## Sb$_2$POF$_{13}$ [P2$_1$/c]
r2SCAN+rVV10 results
shear modulus of elasticity: 6 GPa
Young's modulus: 16 GPa

## YInSe$_3$ [R3m]
rev-vdW-DF2 results
volumetric mass density: 5.09 g/cm³
energy relative to competing phases: 28 meV per atom

## Y$_5$Al$_2$Bi [I4/mcm]
r2SCAN+rVV10 results
magnetic moment per atom: 0.0 μ_B/atom

## Cs2Cu2SnTe4 [Ibam]
r2SCAN+rVV10 results
magnetic moment per atom: 0.0 μ_B/atom

## Ba$_6$Y$_2$Ga$_4$O$_{15}$ [P2/c]
an estimate of Ce³⁺'s light (r2SCAN+U ΔSCF and a learned potential's force constants) results
predicted Stokes shift ΔS of the Ce³⁺ activator: 0.39 eV
estimated bandwidth of each component of the Ce³⁺ emission doublet at room temperature: 256 meV

## HfZrCN [R3m]
r2SCAN results
incompressibility: 255 GPa

## cubic Laves phase CaPt$_2$, (111)-oriented surface
r2SCAN results
workfunction: 3.0 eV

## RaCaNi [P2$_1$/m], (010)-oriented surface
RPA, on RPBE's structures results
CO adsorption energy E$_{ads}$ calculated within the random-phase approximation (RPA): -1.70 eV